We ran GGA-PBEsol on the band of the antisymmetric deformation of CH3 bonded to Mo (2 modes per cell) at the reacting site after the step O-MoCl4* + AlMe3 → O-MoMeCl3* + AlMe2Cl (earlier: MoCl5 binds at O-H and loses Cl as HCl) on hydroxylated α-cristobalite SiO2(101) (single silanols, 4.9 OH/nm²) (computational cell 1.6 nm² in area) (remark: not checked against measurements; the product may have lower forms) and found that its integrated IR absorption intensity per cell, polarised along the surface normal is 3.6 km/mol.